Calculated properties

Formula  Space group  System  Theory  Remark  Result
TaMn2Si  Fm-3m  neutral Ta vacancy, 32-atom cell, from the pure elements  hybrid DFT (HSE06)  doubtful: it includes the strain energy of another functional's geometry  E_f -3.25 eV
Ti3FeIr2  P4/mmm  -  DFT (r2SCAN)  -  unit-cell edge length a 2.936 Å; cell parameter along the c axis 9.861 Å; density ρ 11.40 g/cm3; ⟨d_NN⟩ 2.617 Å; mean Ir–neighbor distance (13 nearest neighbors) 2.804 Å
ZnBeSe₂  P4̄m2, No. 115  Be(Zn)⁰ defect, 32 atoms per supercell  MN12-SX  -  theoretical maximum bandgap in the neighbourhood of the Fermi energy 3.529 eV; theoretical electronic gap between occupied and empty levels 3.529 eV
P2S5  C2/c  Cl substituting for S (site 2 of 3), 1 in 40  rVV10  -  total spin magnetic moment of the cell 1 μ_B; maximum spin magnetic moment on a single atom 0.146 μ_B
NiIrSi  P4/nmm, No. 129  -  PET-OMat-S (machine-learned potential)  -  formation enthalpy -0.49 eV atom⁻¹
GaInScN₃  C2, No. 5  v(In)⁰ defect (site 1 of 2), 36 atoms per supercell  hybrid DFT (HSE06)  -  theoretical maximum bandgap in the neighbourhood of the Fermi energy 2.076 eV; theoretical electronic gap between occupied and empty levels 0.000 eV; total spin magnetic moment of the cell 3 μ_B; maximum spin magnetic moment on a single atom 0.470 μ_B
(101)-oriented InCa₄Sb surface  P4/mmm, No. 123  8.6 Å thick film  DFT (r2SCAN)  -  conduction band minimum below the vacuum level 2.17 eV
BaCu2Se2  P-3m1  (11-20) surface, 8.3 Å film  hybrid DFT (HSE06)  -  ⟨d_NN⟩ 2.575 Å; film thickness measured between the outermost atomic centers 6.602 Å; minimum nearest-neighbour distance 2.379 Å
(0001)-oriented AgYSSe surface  R3̄m, No. 166  10.9 Å thick film  hybrid DFT (HSE06)  -  surface energy per unit area 0.31 J m-2
NiRhBa₂  R3m, No. 160  v(Ni)⁰ defect, 28 atoms per supercell  SOGGA  -  average DOS within approximately ±0.4 eV of the Fermi level 1.108 states/eV per atom; DOS spin polarization near E_F -0.05 %; total spin magnetic moment of the cell 0.102 μ_B; maximum spin magnetic moment on a single atom 0.003 μ_B
Cu2CdSiS2Te2  Fmm2  -  DFT (r2SCAN)  -  mean atomic volume 23.3 Å³ per atom
(010)-oriented BiSrO₂Cl surface  P2₁/m, No. 11  8.4 Å thick film  DFT-PBEsol  -  IP 5.49 eV